Simulation summary

[one-shot HSE06 on r2SCAN+rVV10 orbitals and geometries] vacuum-separated ZrO₂ (1̄11) slab containing 6 cation layers and constructed from the monoclinic structure (space group P21/c), with 2 H2O taken up on each face, doped with 2 Gd for Zr and 1 O vacancy per 44 Å² cell, dopants in the outermost cation layer (remark: not checked against measurements): solution energy E_sol referenced to C-type Gd₂O₃ and monoclinic ZrO₂ = -0.221 eV per Gd
[one-shot HSE06 on r2SCAN+rVV10 orbitals and geometries] slab model of the tetragonal HfO₂ (101) surface (P42/nmc, free-standing, 6 cation layers), indexed on a 3.6 × 3.6 × 5.2 Å cell, with 2 H2O taken up on each face, doped with 2 Gd for Hf and 1 O vacancy per 45 Å² cell, dopants in the outermost cation layer at the face with the lower vacuum level before doping (remark: not checked against measurements; includes the doped film's leaving its phase): solution energy E_sol referenced to C-type Gd₂O₃ and monoclinic HfO₂ = -0.826 eV per Gd
[LDA on r2SCAN+rVV10 geometries] vacuum-separated Hf₀.₅Zr₀.₅O₂ (1̄11) slab containing 6 cation layers and constructed from the monoclinic structure (space group P21/c), Hf and Zr in alternate planes, with 2 H2O taken up on each face, doped with 2 Gd for Hf and 1 O vacancy per 44 Å² cell, dopants in the second cation layer at the face with the higher vacuum level before doping (remark: not checked against measurements): solution energy E_sol referenced to C-type Gd₂O₃ and monoclinic HfO₂ = 0.324 eV per Gd